MgPt3Ga3 (space group R-3) | r2SCAN meta-GGA | bulk modulus K 144 GPa
LiMnVO4 (space group Cmcm) | r²SCAN+U with the gap of HSE06, with independent particles | k (film, λ = 248 nm) 0.54 | index of refraction of the film at 248 nm 2.80
Sr3Sc(BO3)3 (space group R-3) | r2SCAN meta-GGA | formation energy per atom -3.18 eV atom⁻¹
V12CrSi3 (space group Pmmm) | r2SCAN meta-GGA | formation energy per atom -0.38 eV atom⁻¹